Q: What does r²SCAN molecular dynamics give for the recoil ejection of O from the surface of Si0.5Ge0.5(100)-(2×1), with one H on each dimer atom, then modified (added O: 3.3 per nm²) (kick along the outward normal to the O atom, which has 2 O-Si bonds to the surface and lies 1.36 Å below the highest atom, 1.22 nm² cell at 0 K, one trajectory after a recoil of 12.35 eV)?
A: The height of the O atom above its initial position at 4.53 fs is 0.54 Å, the height of the O atom above its initial position at 9.65 fs is 1.07 Å, the height of the O atom above its initial position at 14.75 fs is 1.51 Å, the height of the O atom above its initial position at 22.11 fs is 2.03 Å, the height of the O atom above its initial position at 30.63 fs is 2.51 Å and the height of the O atom above its initial position at 42.92 fs is 3.02 Å.

Q: What does RPBE give for the N_i–Vac_Al complex in Al2Au (Fm-3m) (remark: not checked against measurements; a lower pair with a displaced host atom isn't counted; only metastable, as the same atoms are lower as a pair)?
A: The relative formation energy of N (most stable site = 0) under extreme Au-rich conditions, at which a native defect forms at no energy cost is 0.29 eV, the relative formation energy of N (most stable site = 0) under extreme Al-rich conditions, at which a native defect forms at no energy cost is 2.00 eV and the formation energy relative to the most stable N site, at the midpoint of the chemical potential range is 0.85 eV.

Task: estimate the r²SCAN ΔSCF on r²SCAN+rVV10 geometries result for a surface O atom (bonded to 2 Al, and to Ni of the adsorbate; accepting an H bond from O; 0.1 Å below the adsorbate-free surface's top heavy atom) beside the adsorbed product of the step O-H* + NiCp2 → O-Ni(C5H5)* + CpH on hydroxylated α-Al2O3(0001), with 15.3 bridging OH per nm² (coverage 0.73 per nm²) (remark: its lab check passed, but had no case like this; the product may have lower forms).
Answer: O 1s binding energy (referenced to the vacuum level of the adsorbate-free surface, calibrated to one measured line) 532.89 eV, O 1s relative binding energy (substrate line set to zero) -1.35 eV, initial-state component of the O 1s binding energy shift with respect to the substrate line -1.25 eV and final-state term of ΔEB(O 1s) relative to the substrate peak -0.10 eV

Task: estimate the r²SCAN with HSE06 band edges result for a Ni_Al center in AlInP2 (P-4m2) (dopant-favourable growth limit, (Δμ_Ni, Δμ_Al) = (-0.66, -1.19) eV with respect to the elements) (remark: the defect may not keep this charge in a larger cell; not checked against measurements).
Answer: formation energy E_f of the defect with charge +3 for a Fermi level at the top of the valence band 2.33 eV

Task: estimate the harmonic transition-state theory on rev-vdW-DF2 result for SiH3Cl(a) → SiH3(a) + Cl(a) on Si-terminated NbSi2(10-12) predosed to a coverage of 6.5 Br atoms/nm² (simulation cell of 1.53 nm² in the surface plane) (remark: this method missed its lab check on clean surfaces' barriers; the surface itself rearranges; only an estimate, as no saddle converged).
Answer: log10 k_fwd (s⁻¹) at 200 °C 1.2, log10 k_fwd (s⁻¹) at 300 °C 2.8, log10 k_fwd (s⁻¹) at 400 °C 3.9, log10 of the reverse rate constant in s⁻¹ at 300 °C, per site at unit coverages 4.8 and common logarithm of the reaction probability per surface collision from the gas phase at 300 °C, layer blocking not included -10.3

Task: estimate the PBEsol result for diffusion of the Cu vacancy along the coincidence interface of Al-terminated θ-CuAl2(001) with N-terminated WC-type TaN(0001) (3:15 supercell match, relative rotation 15°, with the strain (0.1% and -3.7%) applied to TaN) (remark: the same calculation in r2SCAN missed its lab check; an idealized interface).
Answer: defect segregation energy with respect to bulk CuAl2 (negative = bound) -0.66 eV

Q: What does HSE06 give for the Nb_Hf–Sn_Hf complex in monoclinic HfO2 (charge 0, spin 1/2, about C1 symmetry, nucleus: Sn with 7 O at 2.03 to 2.36 Å, part of the defect, 3.4 Å from the atom with the most spin) (remark: the isotropic part lacks core polarization)?
A: The smallest-magnitude principal value of the ¹¹⁹Sn hyperfine tensor is -1188 MHz, the intermediate-magnitude principal component of the tin-119 hyperfine interaction is -1190 MHz and the A(¹¹⁹Sn) principal value (largest in magnitude) is -1220 MHz.

Q: What does DD-r²SCAN give for the S_N–Vac_Ga complex in GaN (net magnetization 3 μB (q = +1), 2 μB (q = 0), metastable geometry for q = 0) (remark: the spin is unsure)?
A: The mass-weighted structural difference ΔQ = (Σ mi ΔR_i²)^½ between charge states +1 and 0 is 1.75 amu^½ Å and the largest single-atom relaxation between charge states +1 and 0 is 0.11 Å.

Task: estimate the HSE06 result for the Be_Al–Vac_N complex in AlN (charge +1, spin 1/2, about Cs symmetry, nucleus: N with 4 Al at 1.84 to 1.91 Å, 1.84 Å from the atom with the most spin, mean of 2 alike).
Answer: ¹⁴N HFC principal value Aii (lowest in magnitude) 4.74 MHz, nitrogen-14 hyperfine interaction tensor eigenvalue with the middle absolute value 4.77 MHz, A(¹⁴N) principal value (largest in magnitude) 9.46 MHz and core polarisation term of the ¹⁴N isotropic HFCC -1.36 MHz

Q: What does r²SCAN+rVV10 give for wurtzite Al0.75Sc0.25N with Zn on 4.17% of the cation sites and Zr on 4.17% of the cation sites (stress-free, one quasi-random Al32Sc12Zr2Zn2N48 cell, lowest unconstrained path found for polarization reversal in 48 formula units) (remark: not checked against measurements)?
A: The activation barrier for ferroelectric switching is 68.6 meV per formula unit.

Task: estimate the LAK on r²SCAN geometries result for an O atom (bonded to 4 In; 3.09 Å from the defect) at an O vacancy holding one H (charge +1; as H on metal; the missing O was bonded to 3 In; nearest metals In at 2.1 Å, In at 2.3 Å, In at 2.5 Å, Zn at 3.4 Å and In at 3.5 Å) in amorphous InGaZnO_x (In/Ga/Zn molar ratio 5/1/6) (remark: such values missed their lab check; a learned potential made the glass).
Answer: C_Q(¹⁷O) 2.78 MHz

Task: estimate the binary-encounter-Bethe (BEB) theory on G0W0 levels//ωB97X-D3(BJ) result for gaseous Hf(NHMe)(OMe)3 (name: trimethoxo(methylamido)hafnium) (remark: not checked against measurements).
Answer: total ionization cross section at an incident electron energy of 10 eV 0.251 Å², total ionization cross section at an incident electron energy of 12 eV 1.37 Å², total ionization cross section at an incident electron energy of 15 eV 3.67 Å², total ionization cross section at an incident electron energy of 20 eV 9.12 Å², total ionization cross section at an incident electron energy of 30 eV 16.9 Å² and total ionization cross section at an incident electron energy of 50 eV 23.6 Å²

Q: What does PBEsol ΔSCF on r²SCAN+rVV10 geometries give for a C atom (bonded to H and 2 C) of intact adsorbed Ru(EtCp)2 on clean (010) face of orthorhombic NiSi (Pnma, shortest axis b) (adsorbate coverage of 0.44 per nm²) (remark: not checked against measurements; the thin slab distorts; the surface is metastable, as it has a lower form; partly dissociated, with a bond stretched by over 18%)?
A: The carbon 1s core-electron binding energy plus the adsorbate-free surface's work function, relative to C bonded to H, 2 C and Ru in gas-phase bis(ethylcyclopentadienyl)ruthenium(II) (1.43, 1.43 and 2.18 Å from its heavy neighbours) is -1.13 eV.

Task: estimate the HSE06 on r²SCAN geometries result for an O atom (bonded to 2 Ga and 1 Zn at 1.84 to 1.95 Å) in amorphous In-Ga-Zn oxide (In:Ga:Zn = 1:1:4) (defect-free, quenched sample 5) (remark: such values missed their lab check; a learned potential made the glass; the sign means little, as η is near 1).
Answer: C_Q(¹⁷O) 5.59 MHz

Q: What does B3LYP-D4/C-PCM give for the aqueous cleavage of the In-As bond of In(OH)2(H2O)-AsH2 (a cluster model of InAs) by HF (no further explicit waters, etchant at 1 mol/L, a path on which the metal first binds the new group) (remark: this method missed its lab check; the metal has fewer neighbors than in many solids, so may react far more easily than its film; the metal may hold too few waters; ωB97M-V's barriers on metals are below measured ones)?
A: The Gibbs energy change at 25 °C on going from the structure at the foot of the ωB97M-V barrier to the one at its top is 107.5 kJ mol⁻¹.

Task: estimate the r2SCAN result for Mg at the (11-23)[1-100] symmetric tilt grain boundary in hcp Ru (substituting on the most compressed Ru site, one solute atom per 0.83 nm²) (remark: this method missed its lab check).
Answer: segregation energy relative to a substitutional site in bulk Ru (negative = favorable segregation) -0.23 eV

Task: estimate the LAK on r²SCAN geometries result for a Zn atom (bonded to 4 O; 3.27 Å from the defect) at an O vacancy with one H 4.0 Å away (charge -1; as H on metal; the missing O was bonded to 1 Ga and 2 Zn; the metals nearest to the vacant site are Zn at 1.4 Å, Zn at 1.7 Å, Ga at 2.1 Å, Ga at 3.1 Å and Zn at 3.2 Å) in non-crystalline Ga-Zn oxide of metal composition Ga:Zn = 1:2 (remark: such values missed their lab check; a learned potential made the glass; metals trap two of the electrons, and in HSE06 such forms are almost never as stable as charge +1).
Answer: C_Q(⁶⁷Zn) -14.2 MHz

Task: estimate the r²SCAN molecular dynamics result for the recoil ejection of SiF from the surface of HF-modified (0.9 nm⁻²) reconstructed a-Si3N4 surface with NH2 and NH (simulated at 0 K in a 1.16 nm² cell, one trajectory: SiF (3 Si-N bonds to the surface, Si 2.60 Å below the highest atom) kicked as a whole along the outward normal with 17.08 eV, the departing fragment being the kicked atoms plus any ligands held on them, less any that have broken away) (remark: a learned potential made the glass).
Answer: vertical rise of the escaping fragment at 6.48 fs 0.53 Å, vertical rise of the escaping fragment at 13.16 fs 1.01 Å, vertical rise of the escaping fragment at 21.65 fs 1.51 Å, vertical rise of the escaping fragment at 33.05 fs 2.00 Å, vertical rise of the escaping fragment at 49.48 fs 2.52 Å and vertical rise of the escaping fragment at 67.75 fs 3.00 Å

Q: What does PBEsol give for the band of the torsion of SH bonded to Ge (one mode per cell) at the reacting site after the step S-H* + SiMe3(NMe2) → S-SiMe3* + HNMe2 on fully passivated Ge(100)-2×1 with one SH on each dimer atom along one side of the row and one H on each along the other (lateral cell size 1.3 nm²) (remark: not checked against measurements; the product may have lower forms; rough, from few k-points)?
A: The in-plane infrared intensity Ix + Iy per cell is 18 km/mol.

Task: estimate the PBEsol on HSE06 geometries result for the F_O–Sr_Zr complex in monoclinic ZrO2 (charge 0, spin 1/2, on the O site with 3 Zr at a mean 2.09 Å, about C1 symmetry, nucleus: Zr with 7 O at 2.04 to 2.31 Å, 3.94 Å from the atom with the most spin) (remark: this charge is never the stable one; the sign means little, as η is near 1).
Answer: quadrupolar coupling constant of ⁹¹Zr -22.1 MHz

Task: estimate the r2SCAN result for an O atom (bonded to 1 In and 2 Ga at 1.83 to 2.14 Å) in non-crystalline In-Ga oxide of metal composition In:Ga = 1:5 (defect-free, melt-quenched sample 4) (remark: such values missed their lab check; a learned potential made the glass).
Answer: C_Q(¹⁷O) 3.95 MHz and EFG tensor asymmetry 0.68

Q: What does transition-state theory with Eckart tunneling on ωB97M-V//ωB97X-D3(BJ) give for the gas-phase ligand exchange Rh(hfac)(CO)2 + Si2H6 → RhH(CO)2 + CF3C(O)CHC(CF3)OSiH2SiH3 (hfac: hexafluoroacetylacetonate) (remark: not checked against measurements)?
A: The decadic logarithm of the reaction rate constant in cm³ per molecule per second at 100 °C in the high-pressure limit is -29.6, the decadic logarithm of the reaction rate constant in cm³ per molecule per second at 200 °C in the high-pressure limit is -26.5, the decadic logarithm of the reaction rate constant in cm³ per molecule per second at 300 °C in the high-pressure limit is -24.4 and the decadic logarithm of the reaction rate constant in cm³ per molecule per second at 400 °C in the high-pressure limit is -22.9.

Task: estimate the ωB97M-V/SMD//B3LYP-D4 result for aqueous Si-Ge scission with F⁻ as the etching species (SiF3-Ge(GeH3)3 cluster for SiGe) (microsolvated by 3 extra waters, 1 mol/L etchant, associative route) (remark: this method missed its lab check).
Answer: electronic energy of the fourth intermediate relative to the separated reactants (with the bond broken and a new group on the center) -82.2 kJ/mol, electronic energy of transition state 5 (H transfer) vs. separated reactants -72.3 kJ mol⁻¹ and electronic energy ΔE of the product complex referenced to the free reactants -177.6 kJ mol⁻¹

Q: What does G0W0@ωB97X-D3(BJ)//ωB97X-D3(BJ) give for gaseous Co(EtCp)2 (name: bis(ethylcyclopentadienyl)cobalt) (remark: not checked against measurements)?
A: The electron binding energy of occupied level 7, numbered downward from the highest with degenerate levels taken together is 8.4 eV, the electron binding energy of occupied level 8, numbered downward from the highest with degenerate levels taken together is 8.5 eV, the electron binding energy of occupied level 9, numbered downward from the highest with degenerate levels taken together is 8.7 eV, the electron binding energy of occupied level 10, numbered downward from the highest with degenerate levels taken together is 8.7 eV, the electron binding energy of occupied level 11, numbered downward from the highest with degenerate levels taken together is 8.9 eV and the electron binding energy of occupied level 12, numbered downward from the highest with degenerate levels taken together is 9.2 eV.

Q: What does LAK on r²SCAN geometries give for an O atom (bonded to 1 In and 2 Ga; 2.34 Å from the defect) at an O vacancy holding one H (charge -1; as H on metal; the missing O was bonded to 2 In and 2 Ga; nearest metals In at 1.6 Å, In at 2.1 Å, Ga at 2.2 Å, Ga at 2.3 Å and Zn at 3.4 Å) in amorphous InGaZnO_x (In/Ga/Zn molar ratio 2/3/1) (remark: such values missed their lab check; a learned potential made the glass; metals trap two of the electrons, and in HSE06 such forms are almost never as stable as charge +1)?
A: The C_Q(¹⁷O) is 4.68 MHz.

Q: What does rev-vdW-DF2 give for an ordered monolayer of the carboxylic acid C12H25NO2 (R-COOH → RCOO* + H*, R = 11-aminoundecyl, H* on a surface anion) on pristine (110) surface of rutile SnO2 (2.33 × 10¹⁴ molecules/cm², 1 per cell) (remark: this kind of calculation missed its lab check; sensitive to the slab's thickness)?
A: The film thickness from the topmost atom of the uncoated substrate to the topmost atom of the monolayer, ignoring hydrogen is 7.9 Å.

Q: What does HSE06 on r²SCAN geometries give for an O atom (bonded to 3 In and 1 Ga; 3.49 Å from the defect) at an O vacancy holding one H (charge +1; as H on metal; the missing O was bonded to 1 In and 2 Ga; nearest metals Ga at 1.8 Å, Ga at 2.0 Å, In at 2.6 Å, In at 3.3 Å and In at 3.3 Å) in non-crystalline In-Ga oxide of metal composition In:Ga = 2:1 (remark: such values missed their lab check; a learned potential made the glass)?
A: The C_Q(¹⁷O) is -3.78 MHz.

Q: What does DD-RSH-CAM give for a C_S center in Ge4SeS3 (P-1) (alloy with ordered site occupancy, 2i crystallographic site with 3 adjacent germanium atoms, 2.43 Å away on average) (remark: a charge may not be stable; a further charge may be stable)?
A: The maximum stable charge state, q_max is 4 e.

Task: estimate the r2SCAN result for V on Mg's site in MgO (Fm-3m) (charge +1, 2 unpaired electrons).
Answer: off-centre shift of vanadium relative to the lattice site 0.00 Å

Task: estimate the rev-vdW-DF2 result for Pd-substituted Al3Ta(110) (Al-terminated, one Al → Pd, site depth 1.1 Å).
Answer: vertical position of Pd above the clean surface's outermost atoms -0.97 Å, deviation of the palladium atom from the regular lattice position 0.08 Å, distance between Pd and the closest Al atom 2.61 Å, distance between Pd and the closest Ta atom 2.84 Å, q_Bader(Pd) -1.61 e and max. host atom displacement 0.11 Å

Task: estimate the r²SCAN molecular dynamics result for one impact of a neutral 50 eV Ar atom on pristine copper (111) surface (incidence angle 55° from the surface normal, impact parameters 1.03 and 1.82 Å to two top-layer Cu atoms, slab at 0 K, depth measured from the topmost host atom, positive inward) (remark: one trajectory, not a mean).
Answer: ΔE_pot at 26.1 fs 3.31 eV, ΔE_pot at 30.6 fs 12.20 eV, ΔE_pot at 31.6 fs 13.63 eV, ΔE_pot at 45.8 fs 8.32 eV, ΔE_pot at 66 fs 5.15 eV and ΔE_pot at 80.8 fs 7.16 eV

Q: What does RPBE//r²SCAN+rVV10 give for the etch reaction PbF2(s) + NH3(g) → PbF2(NH3)(g) of PbF2(s) (Fm-3m) (remark: only r2SCAN+rVV10 has a lab check's verdict)?
A: The total reaction energy per atom removed is 0.76 eV.